Computed values

A surface O atom (bonded to Si, and to Hf of the adsorbate; level with the adsorbate-free surface's top heavy atom; one of 2 alike) beside the adsorbed product of the step O-H* + O-Hf(NEtMe)3* → (O)2Hf(NEtMe)2* + HNEtMe (earlier: Hf(NEtMe)4 binds at O-H and loses NEtMe as HNEtMe) on α-cristobalite SiO2(101) with 4.9 single silanols per nm² (coverage 0.61 per nm²) was studied in r2SCAN+rVV10 (remark: the product may have lower forms), where its bond length O-Si equals 1.61 Å and its bond length O-Hf (to the adsorbate) equals 1.96 Å.